Simulation summary

The (001) surface of SrGeN2 [P21/c] (10.5 Å film) was studied in HSE06 hybrid DFT, where its theoretical band gap equals 2.46 eV.
Within r2SCAN meta-GGA, the (010) surface of Ru2Si [Pnma] (8.0 Å film) is found to have a surface energy of 2.37 J/m².
In_{Mg} in half-Heusler NiMgSb (sublattice concentration 1/8) was studied in BLYP (remark: doubtful: it includes the strain energy of another functional's geometry), where its substitution energy equals 1.11 eV.
Within HSE06 hybrid DFT, the (110) surface of HfZr2NbN4 [P4/mmm] (11.2 Å film) is found to have a work function of 2.19 eV.
Within HSE06 hybrid DFT, IrFe2 (1 0 0) [C2/m] (8.3 Å thick layer) is found to have a net magnetic moment of 2.50 μB per atom.
HgCd2ZnLa4Si4 [C2] was studied in DFT (PBEsol), where its density of states within about 0.4 eV of the Fermi level equals 0.623 states/eV per atom and its energy of mixing from La2ZnCdSi2 and La2CdHgSi2 in the Imm2 structure equals -1.021 meV/atom.
Within PET-OMat-S (machine-learned potential), MgCaS2 (0 0 1) [Cmcm] (8.2 Å thick layer) is found to have a surface energy of 0.30 J/m².
Within MACE-MPA-0 (machine-learned potential), Sc3Se2S (0 0 1) [Immm] (11.4 Å thick layer) is found to have a surface energy of 0.59 J/m².
Rb2FrBr3 (10-10) [P-3m1] (8.6 Å thick layer) was studied in DFT (PBEsol), where its electron affinity equals 1.91 eV.
Within r2SCAN meta-GGA, a neutral Sc vacancy in YSc2Pt9 [P4/mmm] (24-atom cell) is found to have a density of states within about 0.4 eV of the Fermi level of 0.745 states/eV per atom.
Zn2MgTe3 (0 1 0) [Cc] (19.8 Å thick layer) was studied in optPBE-vdW, where its ionization potential equals 5.47 eV.
A neutral H vacancy in Li2SrAsH [Cmcm] (40-atom cell) was studied in r2SCAN+rVV10, where its net spin moment of the cell equals 1 μB and its largest spin moment on one atom equals 0.055 μB.
Within HSE06 hybrid DFT, CuMgCa (1 0 0) [P4/nmm] (8.5 Å thick layer) is found to have a theoretical band gap of 0.00 eV.
Neutral Vac_{V} (site 1 of 2) in W3V2N5 [Cm] (30 atoms/cell) was studied in HSE06 hybrid DFT, where its density of states within about 0.4 eV of the Fermi level equals 0.259 states/eV per atom.
Within HSE06 hybrid DFT, Co_{Nb} in NbS [P3m1] (sublattice concentration 1/18) is found to have a substitution energy of 1.34 eV.
Within HSE06 hybrid DFT, PbAgSeF (1 0 0) [P4/nmm] (12.3 Å thick layer) is found to have a theoretical band gap of 2.12 eV.
HgZn4S3Se2 [Imm2] was studied in HSE06 hybrid DFT, where its lattice constant a equals 3.976 Å, its lattice constant b equals 3.976 Å, its lattice constant c equals 28.27 Å, its density equals 5.324 g/cm³, its mean distance to the nearest neighbour equals 2.414 Å and its shortest distance between two atoms equals 2.366 Å.
Within r2SCAN meta-GGA, Al2GaPdRh2Hf3 (0 1 0) [Amm2] (18.6 Å thick layer) is found to have a density of states within about 0.2 eV of the Fermi level of 0.559 states/eV per atom.
Bi substituting for Mg (site 3 of 3) in Mg3Cd3S5Se [Pm] (1 in 6) was studied in r2SCAN+rVV10, where its substitution energy equals 4.33 eV.
A neutral Al vacancy (site 4 of 6) in Ta2NbNi3Al6 [Cm] (36-atom cell, from the pure elements) was studied in PET-OMAD-S (machine-learned potential), where its formation energy equals 2.44 eV.
Within DFT-LDA, Mn2TaHf (1 1 0) [P4/mmm] (8.7 Å thick layer) is found to have a net magnetic moment of 0.39 μB per atom.
Within DFT-LDA, VTi (0 0 1) [P4/nmm] (12.9 Å thick layer) (remark: doubtful: it includes the strain energy of another functional's geometry) is found to have a surface energy of 1.70 J/m².
Within SG4, Au5Sc (10-10) [P-62m] (8.6 Å thick layer) is found to have a density of states within about 0.2 eV of the Fermi level of 0.344 states/eV per atom.
Within HSE06 hybrid DFT, P substituting for S (next to 2 Hf and 1 Sb) in a sheet of HfSbS4 (1 in 24) is found to have a work function of 6.00 eV.